DFT results

Task: estimate the r²SCAN result for Li substituting for Au in A15 V3Au (Pm-3n) (1 in 8).
Answer: ΔE_sub 1.8 eV

Q: What does r²SCAN give for palladium at the nickel position (Pd_Ni) (next to 4 Co and 4 Ni) in Y2Co5Ni5 (Pmmm, No. 47) (1-in-10 replacement)?
A: The ΔE_sub is -0.5 eV.

Q: What does PET-OMat-S (machine-learned potential) give for strontium at the yttrium position (Sr_Y) in YPt3Ga3 (R-3, No. 148) (1-in-4 replacement)?
A: The ΔE_sub is 1.5 eV.

Q: What does PBEsol give for rhodium at the iridium position (Rh_Ir) in UIr3B2 (P6/mmm, No. 191) (1-in-18 replacement)?
A: The ΔE_sub is -0.2 eV.